{"compound": "scandium indium gallium nitride ScIn₂GaN₄", "space_group": "P3m1", "system": "neutral indium antisite on the gallium site, 32-atom cell, from the pure elements", "method": "SevenNet-0 (machine-learned potential)", "defect formation energy [eV]": 0.64}
{"compound": "Ti4GaAl3", "space_group": "Cmmm", "system": "neutral Al vacancy (next to 2 Al, 2 Ga and 8 Ti), 32-atom cell, from the pure elements", "method": "DFT (PBE)", "remark": "doubtful: it includes the strain energy of another functional's geometry", "defect formation energy [eV]": 2.38}
{"compound": "Ti-Nb-Ru-Al compound TiNbRu₄Al₂", "space_group": "R3̄m", "system": "neutral ruthenium antisite on the aluminum site, 32-atom cell, from the pure elements", "method": "DFT (PBEsol)", "defect formation energy [eV]": 2.50}
{"compound": "zinc indium aluminum sulfide ZnInAlS₄", "space_group": "R3m", "system": "neutral aluminum antisite on the zinc site, 28-atom cell, from the pure elements", "method": "DFT (PBE)", "defect formation energy [eV]": -0.15}
{"compound": "Rh-Co-Pt-Al compound RhCoPtAl₃", "space_group": "P4mm", "system": "neutral rhodium antisite on the platinum site, 24-atom cell, from the pure elements", "method": "DFT (PBE)", "defect formation energy [eV]": -0.32}
{"compound": "hafnium tantalum niobium carbide HfTaNb₂C₄", "space_group": "P4mm", "system": "neutral niobium monovacancy (site 1 of 2), 32-atom cell, from the pure elements", "method": "DFT (PBEsol)", "defect formation energy [eV]": 5.23}
{"compound": "TiC", "space_group": "P63/mmc", "system": "neutral Ti vacancy, 32-atom cell, C-rich", "method": "DFT (PBE)", "remark": "doubtful: it includes the strain energy of another functional's geometry", "defect formation energy [eV]": 7.01}
{"compound": "strontium gold silicide SrAuSi₃", "space_group": "I4mm", "system": "neutral interstitial nitrogen atom, under +0.75% of biaxial strain in the (001) plane (on the ordered crystal's own axes), 25-atom cell, from the pure elements", "method": "DFT-LDA", "remark": "doubtful: it includes the strain energy of another functional's geometry", "defect formation energy [eV]": -0.69}
{"compound": "HfZrCu2Si4", "space_group": "P4mm", "system": "neutral Si vacancy (site 3 of 3), 32-atom cell, from the pure elements", "method": "DFT (PBE)", "defect formation energy [eV]": 2.22}
{"compound": "CoNiSi4", "space_group": "R-3m", "system": "neutral Co interstitial, 24-atom cell, from the pure elements", "method": "SevenNet-0 (machine-learned potential)", "defect formation energy [eV]": 0.18}
{"compound": "InGa₂P₂Bi", "space_group": "P3m1", "system": "neutral native gallium interstitial, 24-atom cell, from the pure elements", "method": "MACE-MPA-0 (machine-learned potential)", "defect formation energy [eV]": 1.28}
{"compound": "BaCl2", "space_group": "Pnma", "system": "neutral Cl vacancy (3-fold site), 24-atom cell, Cl-rich", "method": "DFT (PBEsol)", "defect formation energy [eV]": 4.40}
{"compound": "Sn₂Ge₅Si₅", "space_group": "P3m1", "system": "neutral germanium monovacancy (site 5 of 5), 36-atom cell, from the pure elements", "method": "MACE-MPA-0 (machine-learned potential)", "defect formation energy [eV]": 2.59}
{"compound": "Si₂CGe", "space_group": "Pm", "system": "neutral germanium monovacancy (site 3 of 3), 24-atom cell, from the pure elements", "method": "DFT (PBEsol)", "defect formation energy [eV]": 1.03}
{"compound": "ordered Sn₀.₂Si₀.₈C", "space_group": "I4̄", "system": "neutral silicon monovacancy, 30-atom cell, from the pure elements", "method": "DFT (r2SCAN)", "remark": "doubtful: it includes the strain energy of another functional's geometry", "defect formation energy [eV]": 7.94}
{"compound": "KYOS", "space_group": "Pmm2", "system": "neutral oxygen monovacancy, 32-atom cell, from the pure elements", "method": "SevenNet-l3i5 (machine-learned potential)", "defect formation energy [eV]": 5.70}
{"compound": "calcium indium arsenide CaIn₂As₂", "space_group": "P6₃/mmc", "system": "neutral indium antisite on the calcium site, 30-atom cell, from the pure elements", "method": "DFT (PBE)", "defect formation energy [eV]": 2.68}
{"compound": "BaCd₂CSe", "space_group": "P3m1", "system": "neutral selenium antisite on the cadmium site (7-fold site), under -1% of biaxial strain in the (0001) plane (on the ordered crystal's own axes), 30-atom cell, from the pure elements", "method": "MACE-MPA-0 (machine-learned potential)", "defect formation energy [eV]": -1.02}
{"compound": "hafnium tin platinum selenide HfSnPtSe₆", "space_group": "P3m1", "system": "neutral tin monovacancy, 36-atom cell, from the pure elements", "method": "PBE+D3(BJ)", "defect formation energy [eV]": 3.70}
{"compound": "α-quartz SiO₂", "system": "neutral interstitial lithium atom, 27-atom cell, O-rich", "method": "TPSS", "remark": "doubtful: it includes the strain energy of another functional's geometry", "defect formation energy [eV]": 1.75}
{"compound": "hP12-WB₂", "space_group": "P6₃/mmc", "system": "neutral boron monovacancy (site 3 of 3), 48-atom cell, B-rich", "method": "DFT (PBEsol)", "defect formation energy [eV]": 0.03}
{"compound": "GeSi4", "space_group": "Imma", "system": "neutral Si vacancy (site 2 of 4), 30-atom cell, Ge-rich", "method": "DFT (r2SCAN)", "defect formation energy [eV]": 3.58}
{"compound": "Sr-Hg compound Sr₃Hg₂", "space_group": "P4/mbm", "system": "neutral strontium monovacancy (4-fold site), 30-atom cell, Sr-rich", "method": "DFT (r2SCAN)", "remark": "doubtful: it includes the strain energy of another functional's geometry", "defect formation energy [eV]": 1.06}
{"compound": "magnesium cadmium zinc oxide MgCdZnO₃", "space_group": "P3m1", "system": "neutral interstitial lithium atom, 24-atom cell, from the pure elements", "method": "PBE+D3", "remark": "doubtful: it includes the strain energy of another functional's geometry", "defect formation energy [eV]": 1.01}
{"compound": "KLi₂PS₄", "space_group": "I4̄2m", "system": "neutral sulfur antisite on the phosphorus site, 32-atom cell, from the pure elements", "method": "optB86b-vdW", "remark": "doubtful: it includes the strain energy of another functional's geometry", "defect formation energy [eV]": 3.27}
{"compound": "InAl2N2P", "space_group": "P3m1", "system": "neutral P-on-N antisite (next to 1 Al), 24-atom cell, from the pure elements", "method": "DFT (r2SCAN)", "defect formation energy [eV]": 1.88}
{"compound": "A15 V₃Si", "system": "neutral silicon monovacancy, 32-atom cell, Si-rich", "method": "DFT (r2SCAN)", "defect formation energy [eV]": 5.22}
{"compound": "Si4GeSn3", "space_group": "P2", "system": "neutral Si vacancy (site 2 of 3), 32-atom cell, from the pure elements", "method": "DFT (PBE)", "defect formation energy [eV]": 1.47}
{"compound": "anhydrite (CaSO₄)", "system": "neutral calcium monovacancy, 48-atom cell, from the pure elements", "method": "MACE-MPA-0 (machine-learned potential)", "defect formation energy [eV]": 8.99}
{"compound": "HfNbS4", "system": "neutral Hf vacancy in a sheet, under +1% of biaxial strain in its plane, 36-atom cell, from the pure elements", "method": "SevenNet-l3i5 (machine-learned potential)", "defect formation energy [eV]": 5.39}
{"compound": "GeTiO₄", "space_group": "Cmmm", "system": "neutral oxygen monovacancy (next to 1 Ge and 2 Ti), 24-atom cell, from the pure elements", "method": "DFT (PBEsol)", "defect formation energy [eV]": 4.48}
{"compound": "gallium aluminum indium oxide Ga₂AlInO₆", "space_group": "R3", "system": "neutral aluminum antisite on the indium site, 40-atom cell, from the pure elements", "method": "DFT (PBEsol)", "defect formation energy [eV]": -3.47}